Computed values

| formula | symmetry | system | method | remark | result | lab value |
|---|---|---|---|---|---|---|
| half-Heusler HfNiSn | - | gap: HSE06, wavelength: 365, period: 100, width: 30, height: 150 | an index that was given by hand | with an index that was given by hand | wire grid polarizer transmission (365 nm) 58 %; film n at 365 nm 4.02; imaginary part of the film's refractive index at 365 nm 2.49 | - |
| Pb$_2$MoO$_4$ | P2$_1$/c, monoclinic | temperature: 300 | r2SCAN+U | - | four-phonon contribution to the total scattering rate of heat-carrying phonons at room temperature (BTE, r2SCAN+U) 12.2 %; MFP above which phonons contribute half of κ$_L$ at room temperature from the Boltzmann transport equation with r²SCAN+U 47.3 nm | - |
| CoSc$_3$O$_6$ | R$\bar{3}$, rhombohedral | - | r2SCAN meta-GGA | - | rigidity modulus 87 GPa; modulus of elasticity in tension 226 GPa | - |
| ordered Hg$_{0.5}$Cd$_{0.5}$S | P$\bar{4}$m2, tetragonal | - | HSE06 hybrid DFT | - | computed band gap E$_g$ 1.22 eV | - |
| Y$_2$Os$_3$Cu | R$\bar{3}$m, rhombohedral | - | r2SCAN meta-GGA | - | crystallographic density D$_x$ 12.85 g/cc; energy relative to competing phases 21 meV atom⁻¹; cohesive energy E$_c$ 6.33 eV per atom; electronic DOS g(E$_F$) 0.55 per eV per atom | - |
| Sc$_{19}$Zr$_8$N$_{26}$ | Fm$\bar{3}$m, cubic | - | r2SCAN meta-GGA | - | crystallographic density D$_x$ 5.17 g/cc; energy relative to competing phases 11 meV atom⁻¹; cohesive energy E$_c$ 6.76 eV per atom; electronic DOS g(E$_F$) 0.21 per eV per atom | - |
| ordered SiAs$_{0.5}$P$_{0.5}$ | R3m, rhombohedral | - | r2SCAN+rVV10 | - | V/N 21.6 Å^3/atom | - |
| Ni$_2$Be$_5$ | P6/mmm, hexagonal | - | r2SCAN meta-GGA | - | V/N 8.4 Å^3/atom | - |
| luzonite-type In$_{0.25}$Ga$_{0.75}$N | - | - | r2SCAN meta-GGA | - | crystallographic density D$_x$ 6.37 g/cc; energy relative to competing phases 53 meV atom⁻¹; cohesive energy E$_c$ 4.20 eV per atom | - |
| Na$_2$Ni$_2$Co$_3$AlO$_{12}$ | C2/m, monoclinic | - | r2SCAN meta-GGA | - | rigidity modulus 41 GPa; modulus of elasticity in tension 105 GPa | - |
| Ba$_2$BiF$_2$ | I4/mmm, tetragonal | - | r2SCAN+rVV10 | - | intraband plasma frequency for b-axis polarisation 4.64 eV; c-axis plasma frequency 0.06 eV; max. eigenvalue of the ω$_p$ tensor 4.64 eV | - |
| PaNi$_4$As$_2$ | P4$_2$/mnm, tetragonal | - | r2SCAN meta-GGA | - | V/N 14.0 Å^3/atom | - |
| Os3PtCu | P-3m1 | - | r2SCAN meta-GGA | - | net magnetic moment μ 0.00 μB per atom | - |
| Mg$_{15}$CoO$_{16}$ | R$\bar{3}$m, rhombohedral | - | r2SCAN+U, at 300 K with vibrations | - | vibrationally corrected r²SCAN+U equilibrium volume at room temperature 9.47 Å^3/atom | - |
| BaLa$_4$Si$_3$O$_{13}$ | P6$_3$, hexagonal | - | r2SCAN meta-GGA | - | crystallographic density D$_x$ 5.38 g/cc; energy relative to competing phases -23 meV atom⁻¹; cohesive energy E$_c$ 6.81 eV per atom | - |
| AgSi$_2$As$_3$ | Cc, monoclinic | - | r2SCAN meta-GGA | - | V/N 22.2 Å^3/atom | - |
| MoSeS | P-3m1 | - | r2SCAN+D4 | - | bulk modulus K 51 GPa | - |
| Y$_4$Mg$_3$In$_{14}$Sn$_3$N$_{24}$ | P3, trigonal | - | HSEsol | - | computed band gap E$_g$ 1.30 eV | - |
| (3 1 $\bar{1}$)-oriented B$_2$O$_3$ surface | Cc, monoclinic | - | r2SCAN meta-GGA | - | E$_{surf}$ 0.75 J m-2 | B2O3 (phase not stated): mean surface energy = 0.096 J/m² (solid) |
| ScHf$_2$N$_3$ | P6$_3$mc, hexagonal | - | r2SCAN meta-GGA | - | crystallographic density D$_x$ 10.67 g/cc; energy relative to competing phases 2 meV atom⁻¹; cohesive energy E$_c$ 7.23 eV per atom; electronic DOS g(E$_F$) 0.14 per eV per atom | - |
| Bi$_2$Te | P$\bar{3}$m1, trigonal | - | r2SCAN, from the Fermi surface | - | direction-averaged plasma frequency 10.15 eV | - |
| Sn$_2$Sb | P$\bar{3}$m1, trigonal | - | r2SCAN+rVV10 | - | bulk modulus K 55 GPa | - |
| NaGeN | R3m | (11-20) surface | r2SCAN+rVV10 | - | ionization potential (IP) 3.31 eV | - |
| (1 0 2)-oriented Pt$_3$Zn$_2$Ga surface | P4/mmm, tetragonal | - | r2SCAN+rVV10 | - | E$_{surf}$ 1.62 J m-2 | - |
| RbLaIn$_4$I$_8$ | P1, triclinic | - | DD-RSH-CAM with spin-orbit coupling | - | computed minimum direct energy gap less the fundamental gap with the dielectric-dependent range-separated hybrid DD-RSH-CAM 0.08 eV | - |
| InGaTeSe | R3m | donors: 5, acceptors: 5, bias: 0.3 | HSE06 with spin-orbit coupling, on the junction's k-mesh | - | computed E$_g$ of the junction material (with SOC) 1.29 eV | - |
| Ta$_2$In$_2$CS$_2$ | R$\bar{3}$m, rhombohedral | - | vdW-DF3-opt2 | - | crystallographic density D$_x$ 8.30 g/cc; energy relative to competing phases 7 meV atom⁻¹; electronic DOS g(E$_F$) 0.34 per eV per atom | - |
| Pa3Ge2 | P4/mbm | - | r2SCAN meta-GGA | - | bulk modulus K 114 GPa | - |
| BeWN$_2$ | R3m, rhombohedral | temperature: 300 | Boltzmann equation in r2SCAN | - | r2SCAN direction-averaged lattice thermal conductivity κ$_L$ at room temperature 50.0 W/m-K; lattice thermal conductivity along the least conductive direction at room temperature (BTE, r2SCAN) 39.84 W/m-K; lattice thermal conductivity anisotropy ratio κ$_{max}$/κ$_{min}$ at room temperature (BTE, r2SCAN) 1.39; mean phonon Γ/ω at room temperature (r2SCAN BTE) 1.00 %; off-diagonal share of the lattice thermal conductivity at room temperature from r2SCAN Boltzmann transport 0.00 % | - |
| AgPdAl$_2$O$_4$ | R$\bar{3}$m, rhombohedral | - | r2SCAN, from the Fermi surface | - | direction-averaged plasma frequency 2.78 eV | - |
| BiTh$_3$Te$_2$ | P4/mmm, tetragonal | - | r2SCAN+rVV10 | - | computed band gap E$_g$ 0.00 eV | - |
| OsBeGe | Fdd2, orthorhombic | start: r²SCAN | GW (G0W0 from r2SCAN) | - | computed band gap E$_g$ 1.26 eV | - |